WC run on Zr4CoNi3Si4 (space group Pm, no. 6) finished: N(E) within ~0.4 eV of E_F = 0.581 states/eV per atom
r2SCAN+rVV10 run on VNbO4 (space group Pmma), no spin (remark: doubtful: the average over energy may be far from the value at the Fermi level itself, and can even change the other way) finished: N(E) within ~0.4 eV of E_F = 0.443 states/eV per atom